Computed values

Q: What does unimolecular rate theory on ωB97M(2)//PBE0-D3(BJ) give for gaseous SiI2(CH3)2 (10 Pa in 100 Pa of N2) (remark: the same calculation in ωB97M-V missed its lab check on main-group rates; faster routes may be missing)?
A: The log10 of an upper bound on the total one-step unimolecular decomposition rate in s⁻¹ at 100 °C is -27.9, the log10 of an upper bound on the total one-step unimolecular decomposition rate in s⁻¹ at 200 °C is -18.4, the log10 of an upper bound on the total one-step unimolecular decomposition rate in s⁻¹ at 300 °C is -12.2, the log10 of an upper bound on the total one-step unimolecular decomposition rate in s⁻¹ at 400 °C is -7.8 and the lower-limit temperature for total one-step unimolecular decomposition at 0.01 s⁻¹ is 605 °C.